Calculated properties

With DFT-r2SCAN, we obtain for Cd4 S4 Se1 Zn1 (Cm) an electron effective mass m* of 0.14 m_e.

With DFT-PBEsol, we obtain for the neutral V$_{Fe}$ defect (6-fold site) in Fe5 O8 Zn1 (F-43m) (calculated in a cell of 28 atoms) an avg. 1NN radial relaxation around the defect (+ outward, − inward) of 0.189 angstrom and a maximum host-atom displacement of 0.296 angstrom.

With DFT-PBE, we obtain for Hf substituting for Sn in Sn2PtSe6 (P-3m1) (1 in 8) (remark: doubtful: it includes the strain energy of another functional's geometry) a ΔE$_{sub}$ of -2.86 eV.

Calculations on Ag3 As1 Ca3 P2 (P-6) with DFT-PBEsol yield a K$_0$ of 75 GPa.